We ran rev-vdW-DF2 on ordered W₀.₅Mo₀.₅O₃ (Pmn2₁) and found that its computed minimum direct band gap is 2.172 eV.
We ran PBE+D3 on the (010) surface of BaSnS2 (P21/c) (6.0 Å film) and found that its computed minimum direct band gap is 1.981 eV. Experimentally, bulk BaSnS2 (monoclinic, P21/c) has a band gap of 2.4 eV.
We ran HSE06@PBE on a (112̄0)-oriented surface of lithium zirconium molybdenum oxide (Li₂ZrMoO₆) (R3̄) (thickness t = 5.1 Å) and found that its computed minimum direct band gap is 5.328 eV.
We ran DFT (r2SCAN) on the ordered In₀.₈Ga₀.₂Sb (112̄0) surface (R3m) (thickness t = 4.6 Å) and found that its computed minimum direct band gap is 1.558 eV. In the lab, bulk In0.8Ga0.2Sb (alloy, F-43m) shows a band gap of 0.23 eV (polycrystal, 300 K, electrical and optical).